Computed values

Within PBEsol on HSE06 geometries, a nearest-neighbor C_{Si}–C_{Si} pair in 4H-silicon carbide (4H polytype, charge +1, spin 1/2, on the quasi-cubic site of Si and the quasi-cubic site of Si, about C1 symmetry) is found to have a sum of C atomic spin populations of 0.91 electrons and a sum of Si atomic spin populations of 0.09 electrons. Within DD-PBE0 on HSE06 geometries, Cd_{C} in C (carbon) [Fd3̄m] (charge 0, spin 1, about C3v symmetry) is found to have a sum of C atomic spin populations of 1.78 electrons and a sum of Cd atomic spin populations of 0.22 electrons.